Simulation summary

We ran DFT-r2SCAN on CaSiN2 (calcium silicon nitride) [Cmce, no. 64] and found that its density is 3.18 g/cm³, its energy above competing phases is 67 meV/atom and its cohesive energy is 5.46 eV/atom.
When Cu4ZnO3 [Pmmm, no. 47] is calculated with DFT-r2SCAN, the density is 6.79 g/cm³, the energy above competing phases is 67 meV/atom, the cohesive energy is 3.92 eV/atom and the states at Fermi level is 0.13 per eV per atom.
We ran r²SCAN+rVV10 on MgNiGe3As4 [P3m1, no. 156] and found that its density is 5.23 g/cm³, its energy above competing phases is 129 meV/atom, its cohesive energy is 3.59 eV/atom and its states at Fermi level is 0.18 per eV per atom.
When La2WO5(O2) [P2_1/c, no. 14] is calculated with r²SCAN+rVV10, the density is 7.27 g/cm³, the energy above competing phases is 79 meV/atom and the cohesive energy is 6.59 eV/atom.
We ran r²SCAN+U on Li2FeF4 [Pbam, no. 55] and found that its density is 3.23 g/cm³ and its energy above competing phases is 31 meV/atom.
When Cr2O3 (chromium(III) oxide) [R32, no. 155] is calculated with r²SCAN+U, the density is 5.20 g/cm³ and the energy above competing phases is 35 meV/atom. Measurements on Cr2O3 (eskolaite, R-3c) find a density of 5.21 g/cm³ (298 K).
We ran DFT-r2SCAN on YCo3Ag3 [I4/mmm] and found that its density is 8.45 g/cm³, its energy above competing phases is 181 meV/atom, its cohesive energy is 3.81 eV/atom and its states at Fermi level is 0.74 per eV per atom.
When LiMnGe [F-43m] is calculated with DFT-r2SCAN, the density is 4.15 g/cm³, the cohesive energy is 3.08 eV/atom and the states at Fermi level is 0.224 per eV per atom.